| Compound | Space group | Theory | Remark | Mixing energy relative to Ti₂V₂C₃ and Ti₂V₂Si₃ in the C2/m structure [meV atom⁻¹] |
|---|---|---|---|---|
| Ti2V2Si2C | Cm | MACE-MPA-0 (machine-learned potential) | doubtful: the cell and its end members may not have kept one structure | 97.65 |